[r2SCAN] HfZrBi (P4/nmm, #129): d_NN(Hf–Hf) = 2.92 angstrom, minimum zirconium–bismuth bond distance d_min = 3.00 angstrom
[r2SCAN] MnSn3 (Cmce, #64): minimum manganese–tin bond distance d_min = 2.79 angstrom